Computed values

With PET-OMat-S (machine-learned potential), we obtain for As4 La5 P1 (space group I4/mmm, #139) a G_Hill of 36.81 GPa, a Young's modulus (Voigt–Reuss–Hill average) of 92.71 GPa, a second-order elastic constant C11 of 110.2 GPa, a second-order elastic constant C12 of 58.65 GPa, a second-order elastic constant C13 of 23.19 GPa and a second-order elastic constant C33 of 147.1 GPa.
Calculations on Cs1 H1 Si1 (space group P2_1/m, #11) with PET-MAD-S 1.6 (machine-learned potential) yield a G_Hill of 10.04 GPa, a Young's modulus (Voigt–Reuss–Hill average) of 25.22 GPa, a polycrystalline Poisson's ratio ν (Hill average) of 0.256, a longitudinal sound speed in the polycrystalline material of 3.039 km/s, a transverse elastic wave velocity in the polycrystal of 1.741 km/s and a Θ_D (elastic) of 191.8 K.
With r²SCAN, we obtain for TiNb3Ga4 (space group Pmm2) (+3% biaxial strain in the (001) plane, other dimensions held) a DOS within ~0.2 eV of E_F of 0.441 states/eV per atom, a strain energy E_s of 31.23 meV/atom and a mean in-plane normal stress in the tension-positive convention of 9.429 GPa.
Calculations on Al8 As3 P5 (space group Pm, #6) with r²SCAN (remark: doubtful) yield an electron effective mass of 0.31 m₀.